hydroxylated α-Al₂O₃ (0001) facet with bridge-bonded OH at a surface concentration of 15.3/nm², Al atom (in C2H5Al; bonded to C, and to 3 O of the surface) of the adsorbed product of the step O-H* + O-AlEt2* → (O)2AlEt* + C2H6 (earlier: AlEt3 monomer binds at O-H and loses Et as C2H6), at a coverage of 0.73/nm² by HSE06 ΔSCF on r2SCAN+rVV10 geometries (remark: not checked against measurements; the product may have lower forms) => core-level Al 2p3/2 binding-energy shift (relative to Al bonded to 3 C in gaseous AlEt3) -1.65 eV
bare (110) face of NiAl, surface Al atom (bonded to 6 Ni and 4 Al, and to C of the adsorbate; 0.1 Å above the adsorbate-free surface's top heavy atom; one of 2 alike) beside intact adsorbed thiophene, at a coverage of 1.08/nm² by PBEsol ΔSCF on r2SCAN+rVV10 geometries (remark: its lab check passed, but had no case like this) => core-level Al 2p3/2 binding-energy shift (relative to the substrate's own line) 0.06 eV
bare (110) face of RuAl, Al atom (in C2H6Al; bonded to 2 C, and to 2 Ru of the surface) of reacted AlMe2Cl (split into C2H6Al (on Ru) and Cl (on Al and Ru)), at a coverage of 1.00/nm² by PBEsol ΔSCF on r2SCAN+rVV10 geometries (remark: not checked against measurements; other products may be lower) => core-level Al 2p3/2 binding-energy shift (relative to Al bonded to 2 C and Cl in gaseous AlMe2Cl, after adding the adsorbate-free surface's work function) -2.96 eV